DFT results

K2ZrPoO6 (#225) by SCAN+rVV10 => cell volume per atom 13.9 Å3/atom